First-principles data

Cs2UO2Cl4 (C2/m) by r2SCAN => energy of formation -2.55 eV/atom